DFT results

* Zn at the Σ11 (332) symmetric tilt boundary about [1-10] in fcc Cu, solute coverage 0.83 atoms/nm²: GGA-PBEsol (remark: the same calculation in r2SCAN missed its lab check) strongest-binding-site segregation energy, relative to the most stable site in bulk Cu (negative if bound) -0.14 eV
* diffusion of S along the Cu(111)–Ru(0001) coincidence boundary, 13:12 interface supercell, azimuthal rotation 16.1°, misfit strain of -2.7% and -2.7% taken up by Ru: GGA-PBEsol (remark: the same calculation in r2SCAN missed its lab check; an idealized interface) segregation energy, E_seg, with respect to the most stable bulk site in Cu (negative for attraction) -0.57 eV
* S diffusion along the coincidence interface of Cu(001) with TiN(001), matched at 13:9 surface cells, rotated by 33.7°, TiN strained by 1.5% and 1.5%: RPBE (remark: the same calculation in r2SCAN missed its lab check; an idealized interface) segregation energy, E_seg, with respect to the most stable bulk site in Cu (negative for attraction) -1.26 eV